We ran r²SCAN+rVV10 on the reaction SiH2Cl2(g) + NH2* → NH(SiH2Cl)* + HCl(g) (exchange with a surface group; the molecule's Si atom gives one of its own H atoms to the leaving group, and takes the surface's) at a surface Al atom on AlN(0001) surface, elsewhere covered by H (H on three top atoms in four, a neighbouring Al bears H, 1.00 nm² cell) (remark: its k-points omit Γ, so the gap may be too wide; the surface rearranged as it relaxed) and found that its ε_HOMO of the starting slab relative to the vacuum level is -7.56 eV, its slab ε_LUMO referenced to the vacuum level (before reaction) is -3.35 eV, its slab HOMO energy vs. vacuum after reaction (any gas-phase product removed) is -7.04 eV and its vacuum-aligned lowest empty level of the slab after reaction and purge of any gaseous product is -3.09 eV. When the reaction O-H* + SiMe(NMe2)3 → O-SiMe(NMe2)2* + HNMe2 (first ligand exchange) on (101) surface of α-cristobalite SiO2 with 4.9 Q³ silanols per nm² (computational cell spanning 1.63 nm^2) is calculated with r²SCAN+rVV10, the ε_HOMO of the starting slab relative to the vacuum level is -8.31 eV, the slab ε_LUMO referenced to the vacuum level (before reaction) is -1.60 eV, the slab HOMO energy vs. vacuum after reaction (any gas-phase product removed) is -5.25 eV and the vacuum-aligned lowest empty level of the slab after reaction and purge of any gaseous product is -1.29 eV. When the reaction N-SiH2(NH2)* + NH3 → N-SiH(NH2)2* + H2 (co-reactant's ligand exchange; following N-H* + SiH2(NEt2)2 → N-SiH2(NEt2)* + HNEt2 and then N-SiH2(NEt2)* + NH3 → N-SiH2(NH2)* + HNEt2; the grafted Si is bonded to one NH of the surface) on β-Si3N4(0001) with 6.0 NH2 and 6.0 NH per nm² (1.50 nm² cell) is calculated with r²SCAN+rVV10, the ε_HOMO of the starting slab relative to the vacuum level is -4.29 eV, the slab ε_LUMO referenced to the vacuum level (before reaction) is -0.54 eV, the slab HOMO energy vs. vacuum after reaction (any gas-phase product removed) is -4.40 eV and the vacuum-aligned lowest empty level of the slab after reaction and purge of any gaseous product is -0.60 eV. We ran r²SCAN+rVV10 on the etch step (*Ge)(*GeH)Ge(OH)2 + H2O(g) → (*Ge)Ge(OH)3 + *GeH2 (H2O breaking the Ge-Ge chain bond; once the site has reacted with 1 H2O) on slab of Ge(110) whose top-layer atoms are each capped with one H (lateral cell size: 1.36 nm²) (remark: its k-points omit Γ, so the gap may be too wide) and found that its position of the slab's highest filled level prior to reaction, with the vacuum level set to zero is -5.01 eV and its position of the slab's lowest empty level prior to reaction, with the vacuum level set to zero is -2.98 eV. When the etch step F2(g) → F (on a further Ge and a further Si) + F (on the site's neighbour Si), with the surface's Ge-Si parted (the first reaction of F2 near the Ge-Si dimer bond of (*Ge)(*Si)(*SiF)GeF) on Si0.5Ge0.5(100)-2×1 with one F saturating the dangling bond of each dimer atom (at a site with one Ge that starts bonded to F at 1.75, Si at 2.40, Si at 2.47 and Ge at 2.44 Å, 1.22 nm² cell) is calculated with r²SCAN+rVV10 (remark: its k-points omit Γ, so the gap may be too wide; one random arrangement of the alloy), the position of the slab's highest filled level prior to reaction, with the vacuum level set to zero is -7.05 eV and the position of the slab's lowest empty level prior to reaction, with the vacuum level set to zero is -5.64 eV. When the etch step F2(g) → F (on 1 O) + F (on 1 Sn) (F2 breaking its F-F bond) on pristine (110) facet of rutile-phase SnO2 (lateral cell size: 1.29 nm²) is calculated with r²SCAN+rVV10 (remark: sensitive to the slab's thickness), the position of the slab's highest filled level prior to reaction, with the vacuum level set to zero is -7.83 eV, the position of the slab's lowest empty level prior to reaction, with the vacuum level set to zero is -6.43 eV and the change in surface-normal dipole per cell with products adsorbed vs. the pre-reaction surface (outward positive) is -0.22 e Å. When the reaction O-H* + O-GaMe2* → (O)2GaMe* + CH4 (later ligand exchange; following O-H* + GaMe3 → O-GaMe2* + CH4; the grafted Ga is bonded to one O and one OH of the surface) on hydroxylated monoclinic HfO2(-111) surface bearing 2.3 terminal OH and 2.3 bridging OH per nm² (computational cell spanning 1.31 nm^2) is calculated with r²SCAN+rVV10, the slab HOMO energy vs. vacuum after reaction (any gas-phase product removed) is -6.39 eV, the vacuum-aligned lowest empty level of the slab after reaction and purge of any gaseous product is -1.95 eV and the reaction-induced change in the cell's outward surface dipole, with any gaseous byproduct removed, relative to the surface before the step is 0.13 e Å. We ran r²SCAN+rVV10 on the reaction AlMe2* → AlMe* + Me* (further dissociation; following AlMe3 → AlMe2* + Me*; the grafted Al is bonded to two Si of the surface) on unpassivated Si(100) with a p(2×2) buckled-dimer reconstruction (computational cell spanning 1.18 nm^2) (remark: its k-points omit Γ, so the gap may be too wide) and found that its ε_HOMO of the starting slab relative to the vacuum level is -5.13 eV and its slab ε_LUMO referenced to the vacuum level (before reaction) is -4.59 eV. We ran r²SCAN+rVV10 on the reaction O-H* + SiI4 → O-SiI3* + HI (first ligand exchange) on hydroxylated α-Al2O3(0001) (15.3 bridging OH nm⁻²) (computational cell spanning 1.37 nm^2) and found that its ε_HOMO of the starting slab relative to the vacuum level is -5.57 eV, its slab ε_LUMO referenced to the vacuum level (before reaction) is -0.60 eV, its slab HOMO energy vs. vacuum after reaction (any gas-phase product removed) is -6.18 eV and its vacuum-aligned lowest empty level of the slab after reaction and purge of any gaseous product is -2.74 eV. We ran r²SCAN+rVV10 on the reaction GaCl3(g) → GaCl2* + Cl* (dissociative adsorption; GaCl2 goes to the P atom and Cl to the Ga atom) at two bonded surface atoms (bare Ga and bare P) on clean GaP(110) (1.25 nm² cell) (remark: its k-points omit Γ, so the gap may be too wide) and found that its ε_HOMO of the starting slab relative to the vacuum level is -5.79 eV and its slab ε_LUMO referenced to the vacuum level (before reaction) is -3.92 eV. When the reaction Si-H* + ZnEt2 → Si-ZnEt* + C2H6 (ligand exchange on a hydrogen-ended surface) on 4H-SiC(0001), with one H on each top Si atom (computational cell spanning 0.98 nm^2) is calculated with r²SCAN+rVV10 (remark: on the hexagonally stacked one of this polytype's two terraces), the ε_HOMO of the starting slab relative to the vacuum level is -6.14 eV, the slab ε_LUMO referenced to the vacuum level (before reaction) is -3.30 eV and the Δμ⊥ per cell (TS minus unreacted surface, positive toward vacuum) is 0.13 e Å. When the etch step CH2F2(g) → CH2F (on 1 La and 1 O) + F (on 3 La), with the surface's La-O formed (CH2F2 breaking its C-F bond) on hexagonal La2O3(0001) surface, bare (lateral cell size: 1.20 nm²) is calculated with r²SCAN+rVV10, the position of the slab's highest filled level prior to reaction, with the vacuum level set to zero is -5.80 eV, the position of the slab's lowest empty level prior to reaction, with the vacuum level set to zero is -1.34 eV and the Δμ⊥ per cell (initial surface → TS, outward positive) is 0.06 e Å. When the etch step HCl(g) → Cl (on 2 Zr) + H (on 1 O), with the surface's O-Zr formed (HCl splitting its H-Cl bond, starting over Zr and O) on bare (001) surface of monoclinic ZrO2 (lateral cell size: 1.07 nm²) is calculated with r²SCAN+rVV10 (remark: the surface is metastable, as it has a lower form), the position of the slab's highest filled level prior to reaction, with the vacuum level set to zero is -7.34 eV, the position of the slab's lowest empty level prior to reaction, with the vacuum level set to zero is -3.37 eV and the change in surface-normal dipole per cell with products adsorbed vs. the pre-reaction surface (outward positive) is -0.11 e Å. When the reaction TiCl4 → TiCl3* + Cl* (dissociative adsorption) on bare amorphous InGaZnO4 (1.16 nm² cell) is calculated with r²SCAN+rVV10 (remark: one patch of a glass that a learned potential made), the ε_HOMO of the starting slab relative to the vacuum level is -7.24 eV, the slab ε_LUMO referenced to the vacuum level (before reaction) is -5.32 eV and the Δμ⊥ per cell (TS minus unreacted surface, positive toward vacuum) is -0.32 e Å. We ran r²SCAN+rVV10 on the etch step *Ga + *NH + HF(g) + HF(g) → *Ga-F + *NH-H + HF(g) (HF splitting its H-F bond over Ga and NH, with a second HF as the proton's relay) on GaN(10-10) surface with one NH2 on every surface Ga atom and one H on every surface N atom (lateral cell size: 0.99 nm²) and found that its position of the slab's highest filled level prior to reaction, with the vacuum level set to zero is -5.09 eV and its position of the slab's lowest empty level prior to reaction, with the vacuum level set to zero is -2.53 eV.